DFT results

Task: estimate the DFT (PBEsol) result for PdCoIrSi6 (P3m1, trigonal) (pressurized to 4.5 GPa).
Answer: lattice constant a 3.903 Å, unit-cell edge length c 9.616 Å, density 6.885 g/cm³, average nearest-neighbor distance 2.338 Å and Pd-site bond length averaged over the 8 nearest neighbours 2.445 Å